ordered Mg0.5Zn0.5Se in P1, In atom occupying a Zn lattice site (site 2 of 3), 1 in 6
functional: HSE06
remark: doubtful: a missing or small moment may come from starting with too little spin, or none
calculated widest gap near the Fermi level: 2.093 eV
calculated gap between filled and empty levels: 0.000 eV
net spin moment of the cell: 0.000 μB
largest spin moment on one atom: 0.000 μB

Pd5Au7 in C2/m, (100) face, 19.3 Å film
functional: rev-vdW-DF2
work function: 5.46 eV

Zn2Si2PSb3 in C2
functional: PBEsol
formation energy: -0.01 eV per atom

NaAlPH in P63mc, neutral interstitial Cu, 72-atom cell
functional: r2SCAN+D3(BJ)
remark: doubtful
net spin moment of the cell: 0.148 μB
largest spin moment on one atom: 0.001 μB